DFT results

Ag2InSe2S (Cc), (010) surface, 18.7 Å film by SCAN+rVV10 => electronic density of states near the Fermi level (within about 0.2 eV) 0.620 states/eV per atom
triclinic Na4MoN2SO (P1) by DFT (r2SCAN) => average volume per atom 17.4 A^3/atom
tetragonal CoSn4 (P4/nbm) by DFT (r2SCAN) => electronic density of states near the Fermi level (within about 0.2 eV) 0.396 states/eV per atom
Ba5Ca (P-62m) by r²SCAN+SOC => average volume per atom 61.4 A^3/atom